| formula | symmetry | method | remark | ΔH_mix relative to SiGe (P63mc) and SnGe (P63mc) [meV atom⁻¹] |
|---|---|---|---|---|
| Sn2SiGe3 | Cmc21 | PBE0 | doubtful: it includes the strain energy of another functional's geometry | 15.95 |